Calculated properties

We ran PET-OMat-S+D3(BJ) (machine-learned potential) on BaSrTe₂ (space group No. 123) and found that its atomic volume is 40 Å³ per atom.